Simulation summary

When a neutral S atom on N's site in clean AlN(10-10) (1.23 nm² cell) is calculated with HSE06-D3(BJ)//r²SCAN+rVV10 (remark: r2SCAN+rVV10 missed its lab check; the reference's carrier lies at the surface, so it depends on that one's depth), the total-energy difference E_surface layer − E_6th layer is -3.26 eV, the subsurface segregation energy from layer 6 to layer 2, negative if favored is -1.04 eV, the segregation energy from the sixth atomic layer to the third atomic layer, negative if favourable is -0.75 eV and the energy of the atom in the fourth layer relative to the sixth layer is -0.34 eV.
When a neutral B atom on Al's site in clean (10-10) surface of AlN (1.23 nm² cell) is calculated with RPBE//r²SCAN+rVV10 (remark: r2SCAN+rVV10 missed its lab check), the total-energy difference E_surface layer − E_6th layer is -2.20 eV, the subsurface segregation energy from layer 6 to layer 2, negative if favored is -0.53 eV, the segregation energy from the sixth atomic layer to the third atomic layer, negative if favourable is -0.13 eV and the energy of the atom in the fourth layer relative to the sixth layer is -0.10 eV.
We ran HSE06-D3(BJ)//r²SCAN+rVV10 on a neutral N atom on Ge's site in H-covered Ge(110) (1.36 nm² cell) (remark: r2SCAN+rVV10 missed its lab check; its electronic state is in doubt) and found that its total-energy difference E_surface layer − E_6th layer is -1.73 eV and its subsurface segregation energy from layer 6 to layer 2, negative if favored is -0.47 eV.
We ran HSE06-D3(BJ)//r²SCAN+rVV10 on a neutral Ge atom on In's site in clean (10-10) surface of InN (1.61 nm² cell) (remark: r2SCAN+rVV10 missed its lab check; its electronic state is in doubt) and found that its total-energy difference E_surface layer − E_6th layer is -0.01 eV, its subsurface segregation energy from layer 6 to layer 2, negative if favored is -0.75 eV, its segregation energy from the sixth atomic layer to the third atomic layer, negative if favourable is 0.06 eV and its energy of the atom in the fourth layer relative to the sixth layer is -0.16 eV.
We ran rev-vdW-DF2//r²SCAN+rVV10 on a neutral B atom on In's site in clean InAs(110) (1.57 nm² cell) (remark: r2SCAN+rVV10 missed its lab check) and found that its total-energy difference E_surface layer − E_6th layer is -0.23 eV, its subsurface segregation energy from layer 6 to layer 2, negative if favored is -0.23 eV, its segregation energy from the sixth atomic layer to the third atomic layer, negative if favourable is -0.10 eV and its energy of the atom in the fourth layer relative to the sixth layer is -0.04 eV.
We ran HSE06-D3(BJ)//r²SCAN+rVV10 on a neutral N atom on As's site in clean (110) surface of InAs (1.57 nm² cell) (remark: r2SCAN+rVV10 missed its lab check) and found that its total-energy difference E_surface layer − E_6th layer is -0.05 eV, its subsurface segregation energy from layer 6 to layer 2, negative if favored is -0.23 eV, its segregation energy from the sixth atomic layer to the third atomic layer, negative if favourable is 0.10 eV and its energy of the atom in the fourth layer relative to the sixth layer is -0.03 eV.
When a neutral S atom on Sb's site in clean (110) surface of GaSb (1.58 nm² cell) is calculated with RPBE//r²SCAN+rVV10 (remark: r2SCAN+rVV10 missed its lab check; may include the trapping of the dopant's carrier), the total-energy difference E_surface layer − E_6th layer is -0.63 eV, the subsurface segregation energy from layer 6 to layer 2, negative if favored is -0.26 eV, the segregation energy from the sixth atomic layer to the third atomic layer, negative if favourable is 0.03 eV and the energy of the atom in the fourth layer relative to the sixth layer is -0.10 eV.
When a neutral Mg atom on Ga's site in clean (110) surface of GaAs (1.35 nm² cell) is calculated with HSE06-D3(BJ)//r²SCAN+rVV10 (remark: r2SCAN+rVV10 missed its lab check; its electronic state is in doubt), the total-energy difference E_surface layer − E_6th layer is -0.18 eV, the subsurface segregation energy from layer 6 to layer 2, negative if favored is -0.17 eV, the segregation energy from the sixth atomic layer to the third atomic layer, negative if favourable is -0.03 eV and the energy of the atom in the fourth layer relative to the sixth layer is -0.02 eV.
When a neutral B atom on Ga's site in clean (110) surface of GaP (1.25 nm² cell) is calculated with r²SCAN+rVV10 (remark: this method missed its lab check), the total-energy difference E_surface layer − E_6th layer is -0.16 eV, the subsurface segregation energy from layer 6 to layer 2, negative if favored is -0.12 eV, the segregation energy from the sixth atomic layer to the third atomic layer, negative if favourable is -0.05 eV and the energy of the atom in the fourth layer relative to the sixth layer is -0.03 eV.